First-principles data

At the HSE06 level, a (11-20)-oriented surface of ordered In0.25Al0.75P0.5Sb0.5 in P3m1, #156 (10.4 Å thick film) shows a surface energy of 0.53 J/m².
According to PBEsol, the (110) surface of Hf2NiAg3 in P4mm (4.8 Å film) has a surface energy of 1.53 J/m².
At the HSE06 level, the (100) surface of Co5Pd2 in C2/m (8.4 Å film) (remark: doubtful: it includes the strain energy of another functional's geometry) shows a surface energy of 1.55 J/m².
At the r2SCAN level, a (11-20)-oriented surface of ordered ScSe0.5S0.5 in R3m, #160 (5.5 Å thick film) shows a surface energy of 1.12 J/m².
At the PBEsol level, a (11-20)-oriented surface of silver indium ditelluride in P3m1, #156 (6.8 Å thick film) shows a surface energy of 0.23 J/m².
At the BEEF-vdW level, the (110) surface of Ti5NbCo4 in P4/mmm (6.3 Å film) (remark: doubtful: it includes the strain energy of another functional's geometry) shows a surface energy of 2.00 J/m².
According to EAM (force field), a (110)-oriented surface of CuAu2Ta in P4mm, #99 (6.1 Å thick film) has a surface energy of 1.39 J/m².
According to BEEF-vdW, the (001) surface of CoNi2Se4 in C2/m (10.6 Å film) (remark: doubtful: it includes the strain energy of another functional's geometry) has a surface energy of 0.90 J/m².
At the HSE12 level, a (110)-oriented surface of GaV3C in Cmcm, #63 (11.3 Å thick film) (remark: doubtful: it includes the strain energy of another functional's geometry) shows a surface energy of 3.01 J/m².
At the PBEsol level, the (110) surface of CaRhBi in Pnma (7.9 Å film) shows a surface energy of 1.09 J/m².
At the r2SCAN level, the (110) surface of MnFe3Co in Imm2 (7.9 Å film) (remark: doubtful: it includes the strain energy of another functional's geometry) shows a surface energy of 2.27 J/m².
At the r2SCAN level, a (10-10)-oriented surface of Ru2Cr in P63/mmc, #194 (14.2 Å thick film) (remark: doubtful: it includes the strain energy of another functional's geometry) shows a surface energy of 3.00 J/m².